DFT results

EAM (force field) gives L11 PtCu ((10$\bar{1}$0) biaxial strain, ε = -1.6%) an energy difference ΔE with respect to the unstrained lattice of 4.665 meV atom⁻¹ and a mean biaxial stress (tension positive) of -3.709 GPa.
PET-MAD-S 1.6 (machine-learned potential) gives InSe (I4/mmm) (-3% biaxial strain in the (110) plane, other dimensions held) an energy difference ΔE with respect to the unstrained lattice of 23.27 meV atom⁻¹ and a mean biaxial stress (tension positive) of -5.521 GPa.
PET-OMat-S (machine-learned potential) gives ZrGeO4 (I41/a) (-1.5% biaxial strain in the (001) plane) an energy difference ΔE with respect to the unstrained lattice of 6.711 meV atom⁻¹ and a mean biaxial stress (tension positive) of -6.760 GPa.
EAM (force field) predicts that monoclinic Ag$_7$Al$_3$ (C2/m) (strained +2.25% in shear between [001] and [010]) has an energy difference ΔE with respect to the unstrained lattice of 1.152 meV atom⁻¹ and a shear stress component of 0.974 GPa.
SevenNet-l3i5 (machine-learned potential) gives cubic Mn$_4$N (Pm$\bar{3}$m) ((110)-plane biaxial strain: +3%, cell clamped out of plane) an energy difference ΔE with respect to the unstrained lattice of 26.88 meV atom⁻¹ and a mean biaxial stress (tension positive) of 10.71 GPa.
PET-OMat-S (machine-learned potential) gives orthorhombic MnFe$_3$PtNi$_3$ (Imm2) ((001) biaxial strain, ε = +1%) an energy difference ΔE with respect to the unstrained lattice of 0.942 meV atom⁻¹ and a mean biaxial stress (tension positive) of 1.209 GPa.
DFT-PBEsol gives delafossite YCuO2 (R-3m) (-1.2% biaxial strain in the (10-10) plane) an energy difference ΔE with respect to the unstrained lattice of 4.044 meV atom⁻¹ and a mean biaxial stress (tension positive) of -3.288 GPa.
r²SCAN+D3(BJ) predicts that C3H12AlN (R3m) (+3.6% biaxial strain in the (11-20) plane, other dimensions held) has an energy difference ΔE with respect to the unstrained lattice of 1.211 meV atom⁻¹ and a mean biaxial stress (tension positive) of 0.495 GPa.